Calculated properties

At the r²SCAN-D4/SMD//B3LYP-D4 with no outer waters level, the aqueous conversion of [Co(C2H3O2)(OH)(H2O)4] (octahedral, quartet, ligand bound by 1 carboxyl O) to [Co(C2H3O2)(OH)(H2O)2] (trigonal bipyramidal, quartet, ligand bound by 2 carboxyl O) (balanced by liquid water; ligand, in any protonation state: acetate) (remark: not checked against measurements) shows a standard Gibbs free energy change at 25 °C of -1.4 kJ/mol. At the ωB97M-V/SMD//B3LYP-D4 with no outer waters level, the aqueous conversion of [NbO(C2H4NO2)(OH)2(H2O)] (distorted octahedral, singlet, ligand bound by 1 amine N and 1 carboxyl O) to [NbO(C2H4NO2)(OH)2] (square pyramidal, singlet, ligand bound by 1 amine N and 1 carboxyl O) (balanced by liquid water; ligand, in any protonation state: glycinate) (remark: not checked against measurements) shows a standard Gibbs free energy change at 25 °C of 12.2 kJ/mol. At the LC-ωPBE-D3(BJ)/SMD//B3LYP-D4 with no outer waters level, the aqueous conversion of [Hf(C3H2O4)(OH)3(H2O)]⁻ (distorted octahedral, singlet, ligand bound by 2 carboxyl O) to [Hf(C3H2O4)(OH)3]⁻ (trigonal bipyramidal, singlet, ligand bound by 2 carboxyl O) (balanced by liquid water; ligand, in any protonation state: malonate) (remark: not checked against measurements) shows a standard Gibbs free energy change at 25 °C of 15.6 kJ/mol. According to LC-ωPBE-D3(BJ)/SMD//B3LYP-D4 with no outer waters, the aqueous conversion of [TiF2(OH)3(H2O)]⁻ (distorted octahedral, singlet) to [TiOF2(OH)]⁻ (tetrahedral, singlet) (equation balanced using liquid H2O) (remark: not checked against measurements) has a standard Gibbs free energy change at 25 °C of -28.9 kJ/mol. According to r²SCAN-D4/SMD//B3LYP-D4 with no outer waters, the aqueous conversion of [Fe(C2H4NO2)(H2O)4]⁺ (octahedral, quintet, ligand bound by 1 amine N and 1 carboxyl O) to [Fe(C2H4NO2)(H2O)3]⁺ (trigonal bipyramidal, quintet, ligand bound by 1 amine N and 1 carboxyl O) (balanced by liquid water; ligand, in any protonation state: glycinate) (remark: not checked against measurements) has a standard Gibbs free energy change at 25 °C of 13.9 kJ/mol. At the LC-ωPBE-D3(BJ)/SMD//B3LYP-D4 with no outer waters level, the aqueous conversion of [In(C4H4O6)(OH)(H2O)2] (distorted octahedral, singlet, ligand bound by 1 alcohol OH and 2 carboxyl O, protonated at alcohol O and coordinated alcohol O) to [In(C4H4O6)(OH)(H2O)4] (octahedral, singlet, ligand bound by 1 carboxyl O, protonated at alcohol O ×2) (balanced by liquid water; ligand, in any protonation state: L-tartrate) (remark: not checked against measurements) shows a standard Gibbs free energy change at 25 °C of 14.4 kJ/mol. At the PBE0-D3(BJ)/SMD//B3LYP-D4 with no outer waters level, the aqueous conversion of [La(H2O)9]³⁺ (tricapped trigonal prismatic, singlet) to [La(H2O)8]³⁺ (square antiprismatic, singlet) (equation balanced using liquid H2O) (remark: not checked against measurements) shows a standard Gibbs free energy change at 25 °C of 3.0 kJ/mol. At the r²SCAN-D4/SMD//B3LYP-D4 with no outer waters level, the aqueous conversion of [Zn(C2H7NO)2(H2O)2]²⁺ (octahedral, singlet, ligand bound by 2 alcohol OH and 2 amine N, protonated at coordinated alcohol O ×2) to [Zn(C2H7NO)2(H2O)]²⁺ (trigonal bipyramidal, singlet, ligand bound by 2 alcohol OH and 2 amine N, protonated at coordinated alcohol O ×2) (balanced by liquid water; ligand, in any protonation state: ethanolamine) (remark: not checked against measurements) shows a standard Gibbs free energy change at 25 °C of 4.4 kJ/mol. According to r²SCAN-D4/SMD//B3LYP-D4 with no outer waters, the aqueous conversion of [CoCl5(OH)]³⁻ (octahedral, singlet) to [CoCl5(OH)]³⁻ (octahedral, quintet) (remark: not checked against measurements; a closed shell was kept, though an open one is lower) has a standard Gibbs free energy change at 25 °C of -16.5 kJ/mol. According to ωB97M-V/SMD//B3LYP-D4 with 12 explicit outer waters and a learned potential's vibrations, the aqueous conversion of [Co(C6H6O7)(H2O)3] (octahedral, quartet, ligand bound by 1 alcohol OH and 2 carboxyl O, protonated at carboxyl O and coordinated alcohol O) to [Co(C6H6O7)(H2O)5] (octahedral, quartet, ligand bound by 1 carboxyl O, protonated at alcohol O and carboxyl O) (balanced by liquid water; ligand, in any protonation state: citrate) (remark: not checked against measurements; unsure by about 10 kJ/mol) has a standard Gibbs free energy change at 25 °C of 25.0 kJ/mol. At the LC-ωPBE-D3(BJ)/SMD//B3LYP-D4 with no outer waters level, the aqueous conversion of [Zn(C4H4O6)(OH)(H2O)3]⁻ (distorted trigonal bipyramidal, singlet, ligand bound by 1 carboxyl O, protonated at alcohol O ×2) to [Zn(C4H4O6)(OH)(H2O)2]⁻ (trigonal bipyramidal, singlet, ligand bound by 1 alcohol OH and 1 carboxyl O, protonated at alcohol O and coordinated alcohol O) (balanced by liquid water; ligand, in any protonation state: L-tartrate) (remark: not checked against measurements) shows a standard Gibbs free energy change at 25 °C of -14.3 kJ/mol. According to PBE0-D3(BJ)/SMD//B3LYP-D4 with no outer waters, the aqueous conversion of [ScF2(H2O)4]⁺ (octahedral, singlet) to [ScF2(H2O)5]⁺ (pentagonal bipyramidal, singlet) (equation balanced using liquid H2O) (remark: not checked against measurements) has a standard Gibbs free energy change at 25 °C of 23.8 kJ/mol. At the ωB97M-V/SMD//B3LYP-D4 with 12 explicit outer waters and a learned potential's vibrations level, the aqueous conversion of [SnCl2(OH)]⁻ (trigonal pyramidal, singlet) to [SnCl2(OH)(H2O)]⁻ (seesaw, singlet) (equation balanced using liquid H2O) (remark: not checked against measurements; unsure by about 10 kJ/mol) shows a standard Gibbs free energy change at 25 °C of 16.0 kJ/mol. According to LC-ωPBE-D3(BJ)/SMD//B3LYP-D4 with no outer waters, the aqueous conversion of [Bi(H2PO4)(H2O)7]²⁺ (square antiprismatic, singlet, ligand bound by 1 phosphoryl O, protonated at phosphoryl O ×2) to [Bi(H2PO4)(H2O)5]²⁺ (pentagonal pyramidal, singlet, ligand bound by 1 phosphoryl O, protonated at phosphoryl O ×2) (balanced by liquid water; ligand, in any protonation state: phosphate) (remark: not checked against measurements) has a standard Gibbs free energy change at 25 °C of -3.2 kJ/mol. At the LC-ωPBE-D3(BJ)/SMD//B3LYP-D4 with no outer waters level, the aqueous conversion of [In(C2H7NO)(OH)(H2O)3]²⁺ (distorted octahedral, singlet, ligand bound by 1 alcohol OH and 1 amine N, protonated at coordinated alcohol O) to [In(C2H8NO)(OH)2(H2O)3]²⁺ (octahedral, singlet, ligand bound by 1 alcohol OH, protonated at amine N and coordinated alcohol O) (balanced by liquid water; ligand, in any protonation state: ethanolamine) (remark: not checked against measurements) shows a standard Gibbs free energy change at 25 °C of 14.1 kJ/mol. At the ωB97M-V/SMD//B3LYP-D4 with no outer waters level, the aqueous conversion of [Mg(C5H7O2)(H2O)4]⁺ (octahedral, singlet, ligand bound by 2 carbonyl O) to [Mg(C5H7O2)(H2O)3]⁺ (trigonal bipyramidal, singlet, ligand bound by 2 carbonyl O) (balanced by liquid water; ligand, in any protonation state: acetylacetonate) (remark: not checked against measurements) shows a standard Gibbs free energy change at 25 °C of 11.7 kJ/mol.